crystal; space group; system; method; ΔE_sub [eV]
Hf3Zr3CN5; Pmm2, No. 25; arsenic-for-nitrogen substitution (site 3 of 5), 1 in 10; r2SCAN+rVV10; 4.66
Hf2PdSi2; Immm, No. 71; aluminum-for-silicon substitution, 1 in 16; GGA-PBEsol; 1.07